Calculated properties

With DFT-LDA, we obtain for NbMoIrAg [Pmm2] a mass per unit volume of 13.27 g/cm3, an avg. NN distance r_NN of 2.764 Å, a lattice parameter a of 2.767 Å, a lattice constant b of 4.500 Å, a lattice parameter c of 4.912 Å and an average distance from the Nb site to its 12 nearest neighbors of 2.789 Å.

Calculations on Ba4P2FCl [C2/m] (+0.5% biaxial strain in the (010) plane) with HSE06@PBE yield a calculated smallest valence-to-conduction band gap at the same k-point of 1.803 eV.